Calculated properties

crystal, symmetry, system, theory, remark, defect formation energy [eV]
Pt₂PdAl, "P4/mbm, no. 127", "neutral platinum on the palladium site, 32-atom simulation cell, with respect to the elemental phases", HSE06, doubtful: it includes the strain energy of another functional's geometry, 0.1
AgH₂SO₅, "P1̄, no. 2", "neutral hydrogen monovacancy (site 1 of 2), 36-atom simulation cell, with respect to the elemental phases", r2SCAN, doubtful, 2.0
Sb₂SeTe₂, -, "neutral tellurium on the selenium site in a sheet, 20-atom simulation cell, with respect to the elemental phases", PBEsol, -, 0.2
Cd₂Zn₃SSe₄, "R3m, no. 160", "neutral cadmium monovacancy (next to 4 Se), 30-atom simulation cell, with respect to the elemental phases", r2SCAN+D3(BJ), doubtful: it includes the strain energy of another functional's geometry, 3.5
Al2PAs, C2/m, "neutral As vacancy, 32-atom cell, from the pure elements", PBEsol, -, 1.5
In₃Ga₂N₅, "Imm2, no. 44", "neutral indium monovacancy (site 2 of 2), 30-atom simulation cell, with respect to the elemental phases", AM05, doubtful: it includes the strain energy of another functional's geometry, 6.1
CrB2, P63/mmc, "neutral Cr-on-B antisite (site 2 of 3), 48-atom cell, Cr-rich", MACE-MPA-0 (machine-learned potential), -, 4.2
SrPd₆Sb₄, "P6̄m2, no. 187", "neutral palladium on the antimony site (9-fold site), 33-atom simulation cell, with respect to the elemental phases", PBEsol, -, 2.1